First-principles data

[optB88-vdW] RuVW [P4/nmm], (100)-oriented surface, 4.5 Å slab: electronic density of states near the Fermi level (within about 0.2 eV) = 0.876 states/eV per atom, spin polarization near the Fermi level = 17.85 %, maximum local spin moment = 0.991 μB
[HSE06] Sr2Fe2OSe2F2 [I4/mmm], (100) surface, 4.0 Å film: valence band maximum below the vacuum level = 5.11 eV
[r2SCAN] Ir2Ti3V6Zr [R3m]: electronic density of states near the Fermi level (within about 0.4 eV) = 0.681 states/eV per atom, G_H = 80.71 GPa, VRH Young's modulus = 212.8 GPa, ΔH_mix relative to Zr2V3Ir (R-3m) and Ti2V3Ir (R-3m) = 7.094 meV/atom, VRH Poisson's ratio = 0.318, longitudinal wave speed c_L in a polycrystal = 6.013 km/s
[r2SCAN+rVV10] Sr3CoC3P2N [Pm]: volume per atom = 20.5 Å^3/atom
[PET-OMat-S (machine-learned potential)] AlGaRu4Sc2 [P4/mmm], neutral Ru-on-Sc antisite defect (site 1 of 2), 32-atom host supercell, chemical potentials taken from the elemental phases: formation enthalpy = 1.22 eV
[SevenNet-l3i5 (machine-learned potential)] Hf2Pt2Se5Te3 [Pm], neutral Te vacancy (site 3 of 3), 24-atom host supercell, chemical potentials taken from the elemental phases (remark: doubtful: it includes the strain energy of another functional's geometry): formation enthalpy = 1.15 eV
[PBEsol] Hf4SnGe [P4/mcc], Al substituting for Ge, 25% Al: electronic density of states near the Fermi level (within about 0.4 eV) = 0.569 states/eV per atom
[HSE06] Fe2Mg [P6_3/mmc], (10-10)-oriented surface, 4.1 Å slab: work function = 3.63 eV
[r2SCAN] AgAl4Ge2Y [R-3m], (11-20)-oriented surface, 10.5 Å slab: work function = 4.33 eV
[r2SCAN] Ag2AuSn [P4/mmm], In dopant on a Sn site, 1/8 substitution: electronic density of states near the Fermi level (within about 0.4 eV) = 0.295 states/eV per atom
[optB88-vdW] IrLa2Pd3Sn4 [C222], In dopant on a Pd site (4-fold site), 1/9 substitution: electronic density of states near the Fermi level (within about 0.4 eV) = 0.578 states/eV per atom
[HSE06] Ga2NP [Cm]: calculated widest gap in the density of states around E_F = 0.792 eV, calculated highest occupied to lowest unoccupied eigenvalue gap = 0.792 eV
[HISS] TbAgTe2 [P-421m], (100) surface, 6.9 Å film (remark: not the ground state): calculated band-gap energy = 2.11 eV
[r2SCAN] GeInPd4Pt [P4/mmm], Co dopant on a Pt site, 1/4 substitution (remark: doubtful): electronic density of states near the Fermi level (within about 0.4 eV) = 0.332 states/eV per atom, spin polarization near the Fermi level = -11.13 %
[HSE06] Li4Y3LuPt4Ge4 [P-43m]: volume per atom = 16.9 Å^3/atom
[HSE06] CdMgSSe [Pm], (010)-oriented surface, 6.2 Å slab: mean distance to the closest neighbouring atom = 2.453 Å, separation of the film's two opposite outermost atomic planes = 4.466 Å, shortest interatomic contact = 2.370 Å
[HISS] Ag2Ca4Ga [R-3m], (0001)-oriented surface, 8.3 Å slab (remark: doubtful: it includes the strain energy of another functional's geometry): surface energy σ = 0.42 J/m²
[PET-OMAD-S (machine-learned potential)] CHfTeZr [P6_3mc], neutral Te-on-Hf antisite defect, 32-atom host supercell, chemical potentials taken from the elemental phases: formation enthalpy = 5.52 eV
[vdW-DF2] anatase (titanium(IV) oxide), La dopant on a Ti site, 1/10 substitution (remark: doubtful: it relaxed to a cell whose proportions differ from the given one's by over 8%): calculated widest gap in the density of states around E_F = 1.810 eV, calculated highest occupied to lowest unoccupied eigenvalue gap = 0.000 eV [measured: undoped TiO2 (anatase, I41/amd): band gap 3.2 eV]
[r2SCAN] C3Nb4Ta2 [Cm]: cell length a = 11.32 Å, unit-cell edge length b = 3.123 Å, lattice constant c = 7.353 Å
[mBJ] O1-NiO2 [P-3m1], Ge substituting for O, 1 in 18: calculated widest gap in the density of states around E_F = 0.777 eV, calculated highest occupied to lowest unoccupied eigenvalue gap = 0.777 eV
[PBEsol] Cs2H2Pd [Pnnm], Au dopant on a Pd site, 1/6 substitution: cell length a = 6.885 Å, unit-cell edge length b = 8.469 Å, lattice constant c = 5.404 Å, ⟨d_NN⟩ (dopant site, 2-fold coordination) = 1.644 Å, change in average atomic volume = 2.135 %
[HSE06] AsGa6N3P2 [C222], Hg dopant on a Ga site (site 2 of 2), 16.7% Hg doping: calculated highest occupied to lowest unoccupied eigenvalue gap = 0.000 eV
[r2SCAN] Al3C [R-3m], Ge substituting for Al (12-fold site), 1 in 21: cell length a = 3.053 Å, lattice constant c = 19.78 Å, ⟨d_NN⟩ (dopant site, 12-fold coordination) = 2.972 Å, change in average atomic volume = -0.190 %